wurtzite aluminium nitride, point defect Cd_Al, charge +1, spin 1, about C1 symmetry, nucleus: N with 3 Al at 1.89 to 1.92 Å and 1 Cd at 2.20 Å, with the most spin, mean of 2 alike / PBEsol on HSE06 geometries / isotropic part of the nitrogen-14 hyperfine tensor: 4.37 MHz / ¹⁴N anisotropic hyperfine constant b (A∥ = a + 2b): 8.59 MHz / ¹⁴N nuclear quadrupole coupling constant: 3.61 MHz / Voronoi atomic spin population ρ: 0.389 electrons
wurtzite gallium mononitride [P63mc], Mn_Ga-Sc_Ga associate, charge 0, spin 2, about Cs symmetry, nucleus: N with 3 Ga at 1.95 Å and 1 Mn at 2.04 Å, 2.04 Å from the atom with the most spin / DD-PBE0 on HSE06 geometries / isotropic part of the nitrogen-14 hyperfine tensor: 4.07 MHz / ¹⁴N anisotropic hyperfine constant b (A∥ = a + 2b): 0.74 MHz / ¹⁴N nuclear quadrupole coupling constant: -1.28 MHz / Voronoi atomic spin population ρ: 0.077 electrons
BN [F-43m], Mg on B's site next to a vacancy of N, charge +1, spin 1/2, about C3v symmetry, nucleus: N with 4 B at 1.49 to 1.61 Å, 1.49 Å from the atom with the most spin, mean of 6 alike / DD-PBE0 on HSE06 geometries / isotropic part of the nitrogen-14 hyperfine tensor: 0.78 MHz / ¹⁴N anisotropic hyperfine constant b (A∥ = a + 2b): 1.33 MHz / ¹⁴N nuclear quadrupole coupling constant: -0.82 MHz / Voronoi atomic spin population ρ: 0.019 electrons